Computed values

With r²SCAN, we obtain for rock-salt PbSe [Fm-3m] (+0.75% biaxial strain in the (001) plane) a hole effective mass m_h* harmonically averaged over directions of 0.135 m₀, a ΔE vs. the undeformed cell of 1.273 meV/atom and a direction-averaged in-plane stress σ_ip (positive for tension) of 0.994 GPa. Experimentally, unstrained PbSe (halite, Fm-3m) has a hole mass of 0.34 m_e. Calculations on Al2YScN4 [#160] with RPBE yield a hole effective mass m_h* harmonically averaged over directions of 0.409 m₀. Calculations on Zn2STe [#115] (+2.4% biaxial strain parallel to (001)) with GGA-PBEsol yield a hole effective mass m_h* harmonically averaged over directions of 0.231 m₀, a Hill shear modulus of 27.18 GPa, a Young's modulus (Voigt–Reuss–Hill average) of 70.34 GPa, an elastic stiffness coefficient c11 of 100.5 GPa and an elastic stiffness coefficient c12 of 27.38 GPa. Calculations on Mg2STe [P-4m2] with GGA-PBEsol yield a hole effective mass m_h* harmonically averaged over directions of 0.578 m₀, a Hill shear modulus of 14.08 GPa, a Young's modulus (Voigt–Reuss–Hill average) of 38.27 GPa, an elastic stiffness coefficient c11 of 71.49 GPa and an elastic stiffness coefficient c12 of 28.39 GPa. Calculations on half-Heusler PtHfGe with r²SCAN yield a hole effective mass m_h* harmonically averaged over directions of 0.307 m₀. Calculations on 2H-SnS2 [P-3m1] (+1% biaxial strain in the (0001) plane) with PBE+D3 yield a hole effective mass m_h* harmonically averaged over directions of 0.545 m₀, a ΔE vs. the undeformed cell of 2.047 meV/atom and a direction-averaged in-plane stress σ_ip (positive for tension) of 1.398 GPa. Calculations on rock-salt SrS [Fm-3m] with LDA yield a hole effective mass m_h* harmonically averaged over directions of 0.481 m₀, a Hill shear modulus of 37.09 GPa, a Young's modulus (Voigt–Reuss–Hill average) of 91.90 GPa, an elastic stiffness coefficient c11 of 137.8 GPa and an elastic stiffness coefficient c12 of 19.05 GPa. With PBE+D3(BJ), we obtain for 6H-carborundum (uniaxial strain ∥ [0001]: +3%, transverse dimensions constant) a hole effective mass m_h* harmonically averaged over directions of 0.691 m₀, a ΔE vs. the undeformed cell of 14.49 meV/atom and a stress along the uniaxial loading direction (positive for tension) of 15.42 GPa. Measurements on unstrained SiC (6H, P63mc) find a hole mass of 1 m_e. With WC, we obtain for AlGaP2 [#115] (-2% biaxial strain parallel to (001)) a hole effective mass m_h* harmonically averaged over directions of 0.270 m₀, a ΔE vs. the undeformed cell of 7.032 meV/atom and a direction-averaged in-plane stress σ_ip (positive for tension) of -2.805 GPa. With LDA, we obtain for cubic dirubidium selenide (-1.5% biaxial strain parallel to (001)) (remark: doubtful) a hole effective mass m_h* harmonically averaged over directions of 2.148 m₀. Calculations on B2NP [#156] (+1.5% biaxial strain parallel to (0001)) with GGA-PBEsol yield a hole effective mass m_h* harmonically averaged over directions of 0.328 m₀, a ΔE vs. the undeformed cell of 6.323 meV/atom and a direction-averaged in-plane stress σ_ip (positive for tension) of 7.766 GPa. Calculations on Ruddlesden-Popper Sr2TiO4 [I4/mmm] (-2% biaxial strain in the (001) plane) with GGA-PBE yield a hole effective mass m_h* harmonically averaged over directions of 1.427 m₀. With PBE+D4, we obtain for rock-salt calcium monosulfide [#225] (+2% axial strain in the [001] direction) a hole effective mass m_h* harmonically averaged over directions of 0.499 m₀, a ΔE vs. the undeformed cell of 3.277 meV/atom and a stress along the uniaxial loading direction (positive for tension) of 2.321 GPa. With GLLB-SC, we obtain for Al3P2Sb [I-4m2] (+1.6% biaxial strain in the (001) plane, other dimensions held) (remark: doubtful) a hole effective mass m_h* harmonically averaged over directions of 0.314 m₀. With GGA-PBE, we obtain for antifluorite dirubidium sulfide (remark: doubtful) a hole effective mass m_h* harmonically averaged over directions of 3.582 m₀. With GGA-PBEsol, we obtain for GaAlN2 [#166] (fixed ScGaN2 cell) a hole effective mass m_h* harmonically averaged over directions of 0.766 m₀. Calculations on KTaO3 (potassium metatantalate) [#221] (-2.4% biaxial strain parallel to (001)) with WC (remark: doubtful) yield a hole effective mass m_h* harmonically averaged over directions of 1.421 m₀. With WC, we obtain for MgZnSe2 [P3m1] a hole effective mass m_h* harmonically averaged over directions of 0.331 m₀. Calculations on AlB2N3 [I-4m2] (+1% biaxial strain in the (100) plane) with LDA (remark: doubtful) yield a hole effective mass m_h* harmonically averaged over directions of 0.808 m₀. With GFN1-xTB (tight binding), we obtain for cubic BAs [F-43m] (+1.5% biaxial strain in the (001) plane) a hole effective mass m_h* harmonically averaged over directions of 0.196 m₀, a ΔE vs. the undeformed cell of 5.723 meV/atom and a direction-averaged in-plane stress σ_ip (positive for tension) of 4.571 GPa. Calculations on GaB2N2P [#119] (+1.2% biaxial strain parallel to (001)) with GGA-PBEsol yield a hole effective mass m_h* harmonically averaged over directions of 0.341 m₀, a Hill shear modulus of 158.8 GPa, a Young's modulus (Voigt–Reuss–Hill average) of 377.0 GPa, an elastic stiffness coefficient c11 of 421.7 GPa and an elastic stiffness coefficient c12 of 33.43 GPa. With RPBE, we obtain for cuprite (red copper oxide) (-0.5% biaxial strain parallel to (001)) a hole effective mass m_h* harmonically averaged over directions of 0.362 m₀. As measured, unstrained Cu2O (Pn-3m) has a hole mass of 0.61 m_e. With GGA-PBEsol, we obtain for anatase titanium(IV) oxide (+1% biaxial strain parallel to (001)) a hole effective mass m_h* harmonically averaged over directions of 1.380 m₀, a ΔE vs. the undeformed cell of 1.901 meV/atom and a direction-averaged in-plane stress σ_ip (positive for tension) of 2.870 GPa. When unstrained TiO2 (anatase, I41/amd) is measured, the hole mass is 0.8 m_e (298 K). With WC, we obtain for ZnSr2P2 [#139] a hole effective mass m_h* harmonically averaged over directions of 0.427 m₀.